Simulation summary

- Na$_{2}$PtTe$_{2}$ in Immm, no. 71: r²SCAN+rVV10 E$_{form}$ -0.8 eV atom⁻¹